Formula  Case  Functional  Remark  Result
a-HfO₂ (6.7 OH/nm²)  tetrakis(dimethylamido)hafnium adsorbed on a full inhibitor layer of butyl(dimethylamino)dimethylsilane (bound by SiMe2(nBu)(NMe2) + H* → SiC6H15* + C2H7N; 2.5 per nm²), less one molecule per cell,, simulation cell cross-section 1.19 nm²  ωB97M-V//r2SCAN+rVV10  not checked against measurements; includes a rearrangement of the surface; one patch of a glass that a learned potential made  molecular adsorption energy (negative if bound) -0.85 eV
α-cristobalite SiO2(101) with 4.9 NH2 per nm²  reaction N-H* + Hf(NEtMe)4 → N-Hf(NEtMe)3* + HNEtMe (Hf(NEtMe)4 = tetrakis(ethylmethylamido)hafnium), 1.63 nm² cell, gas at 10 Pa  transition-state theory on ωB97M-V//r2SCAN+rVV10  r2SCAN+rVV10 missed its lab check on sticking probabilities; the slab has a lower form; the surface is metastable, as it has a lower form  Arrhenius activation energy at 250 °C, relative to the adsorbed state 0.45 eV; log10(k/s⁻¹) from the adsorbed state at 250 °C 7.9; base-10 logarithm of the reverse rate coefficient in s⁻¹ at 250 °C 5.6; decadic logarithm of the reaction probability per incident molecule at 250 °C -4.6